First-principles data

With r²SCAN, we obtain for the O$_{\mathrm{i}}$-O$_{\mathrm{i}}$ associate in A-La$_2$O$_3$ (-2 charge state, on the 6-fold coordinated O site (O–La = 2.73 Å)) (remark: such values missed their lab check, which had only other elements) an initial-state La 3d core-level binding energy shift relative to the pristine crystal for an atom 0.8 Å from the defect center of -0.26 eV, an initial-state La 3d BE shift vs. the perfect crystal (avg. of 2 atoms, 3.1 Å from defect center) of -0.08 eV, an initial-state La 3d core-level binding energy shift relative to the pristine crystal for an atom 3.4 Å from the defect center of -0.44 eV, an initial-state La 3d core-level binding-energy shift relative to the perfect crystal (single atom 3.9 Å from the defect center, lower value of the 2 inequivalent sites at that distance) of -0.09 eV, an initial-state La 3d core-level binding energy shift relative to the pristine crystal for an atom 3.9 Å from the defect center (higher value of 2 inequivalent site types at that distance) of -0.03 eV and an initial-state La 3d core-level binding energy shift relative to the pristine crystal for an atom 4.1 Å from the defect center of -0.24 eV.